{"formula": "rutile-type WO2", "case": "(001) in-plane biaxial strain of -1.2%", "xc": "DFT (LDA)", "ΔE vs. the undeformed cell [meV atom⁻¹]": 7.277, "direction-averaged in-plane stress σip (positive for tension) [GPa]": -9.054}
{"formula": "Ga2AlAs3", "sg": "P3m1", "case": "-0.8% biaxial strain in the (10-10) plane", "xc": "GFN1-xTB (tight binding)", "ΔE vs. the undeformed cell [meV atom⁻¹]": 1.024, "direction-averaged in-plane stress σip (positive for tension) [GPa]": -0.902}
{"formula": "Ag-Ga-Bi compound Ag6GaBi", "sg": "Pmm2, No. 25", "case": "(001) in-plane biaxial strain of -1.5%", "xc": "SevenNet-0 (machine-learned potential)", "ΔE vs. the undeformed cell [meV atom⁻¹]": 1.469, "direction-averaged in-plane stress σip (positive for tension) [GPa]": -0.794}
{"formula": "bismuth telluride (Bi2Te3)", "sg": "R-3m, No. 166", "case": "(0001) in-plane biaxial strain of -0.8%", "xc": "PET-OMAD-S+D3(BJ) (machine-learned potential)", "ΔE vs. the undeformed cell [meV atom⁻¹]": 0.555, "direction-averaged in-plane stress σip (positive for tension) [GPa]": -0.381}
{"formula": "magnesium cadmium zinc oxide (MgCd2ZnO4)", "sg": "P3m1, No. 156", "case": "-1.5% (11-20) biaxial strain, out-of-plane dimension fixed", "xc": "MACE-MPA-0 (machine-learned potential)", "ΔE vs. the undeformed cell [meV atom⁻¹]": 4.882, "direction-averaged in-plane stress σip (positive for tension) [GPa]": -3.679}
{"formula": "wurtzite GaAs", "sg": "P63mc", "case": "+4.5% shear strain between [11-20] and [1-100]", "xc": "GFN1-xTB (tight binding)", "ΔE vs. the undeformed cell [meV atom⁻¹]": 4.593, "shear stress component [GPa]": 1.370}
{"formula": "ZrTi3O8", "sg": "C222", "case": "-2.4% uniaxial strain along [001]", "xc": "DFT-PBE", "ΔE vs. the undeformed cell [meV atom⁻¹]": 3.340, "uniaxial stress (tension positive) [GPa]": -3.466}
{"formula": "BaSrTi2O6", "sg": "Fm-3m", "case": "+1.5% uniaxial strain along [111], other dimensions held", "xc": "DFT-PBEsol", "ΔE vs. the undeformed cell [meV atom⁻¹]": 2.782, "uniaxial stress (tension positive) [GPa]": 4.964}
{"formula": "Cd4HgSe5", "sg": "I-4m2", "case": "+3% biaxial strain in the (100) plane", "xc": "DFT-r2SCAN", "ΔE vs. the undeformed cell [meV atom⁻¹]": 11.92, "direction-averaged in-plane stress σip (positive for tension) [GPa]": 2.298}
{"formula": "NiAuSn8", "sg": "C222", "case": "+2.4% biaxial strain in the (100) plane, other dimensions held", "xc": "SevenNet-l3i5 (machine-learned potential)", "ΔE vs. the undeformed cell [meV atom⁻¹]": 7.666, "direction-averaged in-plane stress σip (positive for tension) [GPa]": 1.885}
{"formula": "Fe2Co7Ni", "sg": "P3m1", "case": "+1.5% biaxial strain in the (0001) plane", "xc": "MEAM (force field)", "ΔE vs. the undeformed cell [meV atom⁻¹]": 5.252, "direction-averaged in-plane stress σip (positive for tension) [GPa]": 4.872}
{"formula": "Na3CuO3", "sg": "P42/mnm", "case": "-1.5% biaxial strain in the (110) plane", "xc": "DFT-PBEsol", "ΔE vs. the undeformed cell [meV atom⁻¹]": 2.786, "direction-averaged in-plane stress σip (positive for tension) [GPa]": -2.090}